RPBE gives PdAuPb4 in I422 (remark: doubtful: the cell and its end members may not have kept one structure) an enthalpy of mixing ΔH_mix from the I4/mcm end members PdPb2 and AuPb2 of 2.798 meV atom⁻¹.